r²SCAN run on TiCrH3 [P4/nmm] finished: magnetic moment = 0.00 μB/atom
r²SCAN+rVV10 run on tetragonal barium silver fluoride (BaAgF₅) [I4̄m2] finished: calculated Kane parameter Ep for the transition across the lowest direct bandgap = 0.00 eV
r²SCAN run on tetragonal Nb-Au compound Nb₃Au₂ [I4/mmm] finished: magnetic moment = 0.00 μB/atom
r²SCAN, at 300 K with vibrations run on rhombohedral niobium boride (NbB₂) [R3̄m] finished: mean atomic volume at T = 300 K (r²SCAN, lattice vibrations included) = 9.76 Å³ per atom
r²SCAN run on hexagonal B₂SSc₂ [P6̄m2] finished: ρph(300 K) along the best-conducting direction (r2SCAN) = 14.54 μΩ·cm, ρ_max/ρ_min over crystal directions in r2SCAN = 1.83, Ziman resistivity ρe-ph at T = 77 K (r²SCAN) = 0.67 μΩ·cm, phonon-limited (1/ρ)(dρ/dT) at T = 300 K = 0.49 % per K, τ_Drude (300 K, r2SCAN) = 15.4 fs, Drude plasma frequency calculated with r2SCAN = 4.30 eV
r²SCAN run on tetragonal lanthanum cobalt beryllium silicide (LaCoBeSi₂) [I4̄m2] finished: cell volume per atom = 16.1 Å³ per atom
r²SCAN+rVV10 run on rhombohedral sodium calcium nitride (NaCa₂N) [R3̄m] finished: cell volume per atom = 26.8 Å³ per atom
HSE06 run on scheelite-type AsO₄Y finished: calculated direct band gap = 6.23 eV, theoretical density = 5.43 g/cc, E_compound − E_competing phases = 20 meV atom⁻¹ [lab value: AsO4Y (chernovite (zircon type), I41/amd): density 4.85 g/cm³]
r²SCAN run on monoclinic HKO [P2₁/c] finished: theoretical density = 2.29 g/cc, E_compound − E_competing phases = -184 meV atom⁻¹, E_coh = 3.45 eV atom⁻¹ [lab value: HKO (P21/m): density 2.06 g/cm³ (298 K), cohesive energy 980.82 kJ/mol, or 3.3885 eV per atom (298 K)]
HSE06 run on Cu2CdO2 [I41/amd] finished: calculated direct band gap = 1.44 eV, theoretical density = 6.81 g/cc, E_compound − E_competing phases = 85 meV atom⁻¹
r²SCAN run on triclinic CCaO₃ [P1] finished: magnetic moment = 0.00 μB/atom
r²SCAN run on monoclinic Ni₂P₃S [Pm] finished: cell volume per atom = 14.1 Å³ per atom
r²SCAN run on orthorhombic CdF₃K [Pnma] finished: theoretical density = 4.28 g/cc, E_compound − E_competing phases = -19 meV atom⁻¹, E_coh = 3.62 eV atom⁻¹
r²SCAN, from the optical spectrum run on trigonal Zr-Cu-Al compound Zr₃CuAl₅ [P3̄m1] finished: conduction-electron plasma energy = 2.44 eV
r²SCAN run on RbTlBi2S4 [R-3m] finished: cell volume per atom = 28.1 Å³ per atom
r²SCAN run on tetragonal barium platinum nitride (BaPtN) [P4₂/mmc] finished: magnetic moment = 0.00 μB/atom
r²SCAN run on rhombohedral Be₂C₂N₂Ti₃ [R3̄m] finished: magnetic moment = 0.00 μB/atom
HSE06 with spin-orbit coupling run on rhombohedral BaHP [R3m] finished: HSE06-calculated overall uniaxial share of spin polarisation at the conduction band edge = 38 %, Eg^dir − Eg (HSE06+SOC) = 0.48 eV, valley splitting at the valence band maximum (HSE06) = 0.000 meV
PBEsol, harmonic run on hexagonal strontium gallium germanide (Sr₆GaGe) [P6̄] finished: softest optical mode frequency at q = 0 in GGA-PBEsol (negative if unstable) = 61 cm-1, highest Γ-point phonon frequency without LO-TO splitting (PBEsol) = 132 cm-1, lowest phonon frequency at cell-doubling q-points (PBEsol, negative if imaginary) = 29 cm-1, PBEsol frequency of the most unstable phonon mode (negative, or 0 if no mode is unstable) = 0 cm-1, PBEsol highest phonon frequency ω_max = 140 cm-1, mean vibrational frequency calculated with the PBEsol functional = 88 cm-1
isotropic Eliashberg theory in PBEsol run on orthorhombic BNTh [Cmcm] finished: superconducting critical temperature Tc from the isotropic Eliashberg equations = 0.0 K
r²SCAN run on orthorhombic ClInS [Pmmn] finished: formation energy = -1.03 eV atom⁻¹
r²SCAN run on CaIn2P2 [P63/mmc] finished: bulk elastic modulus = 60 GPa
r²SCAN, from the Fermi surface run on trigonal potassium lutetium zinc germanide (K₂Lu₃Zn₆Ge₄) [P3̄m1] finished: average plasma frequency ωp = 2.99 eV
HSE06 run on tetragonal BO₄Pa [I4₁/amd] finished: calculated band gap Eg = 4.27 eV